Calculated properties

| compound | space group | case | method | remark | result |
|---|---|---|---|---|---|
| HfRhCuZn | #216 | Ti-for-Hf substitution (Ti_Hf), 1 in 8 | hybrid DFT (HSE06) | - | substitution energy 0.14 eV |
| Sr2HfTiO6 | #12 | vanadium-for-Ti substitution, 1 in 4 | r2SCAN+rVV10 | - | net spin moment of the cell 1 μB; largest spin moment on one atom 0.822 μB |
| PtTe | #166 | Nb-for-Pt substitution (Nb_Pt), 1 in 14 | r2SCAN+rVV10 | - | density of states within about 0.4 eV of the Fermi level 0.444 states/eV per atom |
| SrSb2O6 | C2/m | - | AK13 | doubtful | hole mass (harmonic mean over directions) 4.121 m_e |
| Zr4GaAl | #124 | - | SCAN+rVV10 | - | density of states within about 0.4 eV of the Fermi level 1.091 states/eV per atom |
| TiTaMoRu | #216 | Bi-for-Ta substitution (Bi_Ta), 1 in 8 | DFT (r2SCAN) | - | substitution energy 2.28 eV |
| Ti5VC2N4 | Cm | - | r2SCAN+SOC | - | density of states within about 0.4 eV of the Fermi level 0.375 states/eV per atom |
| CaPt2Ga2 | I4/mmm | (100) surface, 8.2 Å film | MS-B86bl | - | density of states within about 0.2 eV of the Fermi level 0.412 states/eV per atom |
| Sn5SSe4 | I4/mmm | - | r2SCAN+rVV10 | - | volume 26.2 Å³/atom |
| GaSF | #156 | 2D slab, 4 layers | r2SCAN+D3(BJ) | - | cleavage energy 1.11 J/m2 |
| Sc3NiGa2Al3 | #157 | Hg-for-Ga substitution (Hg_Ga), 1 in 6 | mBEEF | doubtful: it includes the strain energy of another functional's geometry | substitution energy 0.47 eV |
| WAlO4 | Cmmm | La substituting for W, 1 in 4 | rMS-RPBEl | doubtful: the average over energy may be far from the value at the Fermi level itself, and can even change the other way | density of states within about 0.4 eV of the Fermi level 0.120 states/eV per atom |
| SrAuP | #187 | - | DFT (r2SCAN) | - | formation energy -1.03 eV/atom |
| YRu2GeC | #63 | - | BLYP | doubtful: it includes the strain energy of another functional's geometry | formation energy -0.49 eV/atom |
| Pt3B2 | #167 | Ga-for-B substitution (Ga_B), 1 in 16 | AM05 | doubtful: it includes the strain energy of another functional's geometry | substitution energy 0.33 eV |
| VNiGa | P63/mmc | neutral V-on-Ga antisite, 36-atom cell, from the pure elements | MACE-MPA-0 (machine-learned potential) | - | formation energy 0.96 eV |
| Pb4Sn2S3Te3 | P3m1 | neutral Sn vacancy (next to 6 Te), 48-atom cell | DFT (r2SCAN) | - | mean outward shift of the defect site's first shell of neighbours -0.059 Å; largest shift of a host atom 0.304 Å |
| In6P2As3Sb | #10 | neutral vacancy on the As sublattice (V_As) (site 1 of 2), 24-atom cell | HSE12 | - | density of states within about 0.4 eV of the Fermi level 0.277 states/eV per atom |
| ZnSnSCl2 | #63 | - | evGW0@r2SCAN | - | calculated band gap 3.77 eV |
| wolframite-type GaTaO4 | P2/c | Sc substituting for Ga, 1 in 4 | hybrid DFT (HSE06) | doubtful: it includes the strain energy of another functional's geometry | substitution energy -4.69 eV |
| Zr6CN3 | #5 | - | AM05 | doubtful: it includes the strain energy of another functional's geometry | energy of mixing from Zr3N2 and Zr3C2 in the Immm structure -18.96 meV/atom |
| Ti2IrGe2 | P4/mnc | (101) surface, 9.6 Å film | DFT (r2SCAN) | - | work function 4.59 eV |
| (11-20)-oriented Rb2NaAs surface | #194 | 10.8 Å film | HSEsol | doubtful: it includes the strain energy of another functional's geometry | surface energy 0.30 J/m2 |
| TiRhPdGa | I-4m2 | neutral Ti-on-Ga antisite, 32-atom cell | DFT (PBEsol) | doubtful: the average over energy may be far from the value at the Fermi level itself, and can even change the other way | density of states within about 0.4 eV of the Fermi level 0.560 states/eV per atom |
| Hf2NiC | Cmcm | (001) surface, 5.1 Å film | hybrid DFT (HSE06) | - | work function 3.80 eV |
| Fe2Co3 | P3m1 | - | MS-PBEl | - | density of states within about 0.4 eV of the Fermi level 1.030 states/eV per atom; spin polarisation near the Fermi level -42.73 %; largest spin moment on one atom 2.528 μB |
| Cs2ZnF5 | P4/mmm | neutral F vacancy (5-fold site), 32-atom cell | r2SCAN+SOC | - | density of states within about 0.4 eV of the Fermi level 0.474 states/eV per atom |
| SnGe | #187 | neutral vacancy on the Sn sublattice (V_Sn) (site 3 of 3), 36-atom cell | DFT (PBEsol) | - | calculated gap between filled and empty levels 0.000 eV |
| TiZnGa | - | (11-20)-oriented film, about 8 Å thick, with Pb for the outermost Ga | hybrid DFT (HSE06) | - | work function 4.28 eV |
| (110)-oriented Al2GeTe surface | #122 | 6.3 Å film | hybrid DFT (HSE06) | - | calculated smallest direct gap 0.453 eV |
| (110)-oriented Sr2AgGa surface | #123 | 13.5 Å film | hybrid DFT (HSE06) | - | work function 2.74 eV |
| In5As2Sb3 | #12 | neutral vacancy on the Sb sublattice (V_Sb) (site 1 of 2), 30-atom cell, from the pure elements | hybrid DFT (HSE06) | doubtful: it includes the strain energy of another functional's geometry | formation energy 0.11 eV |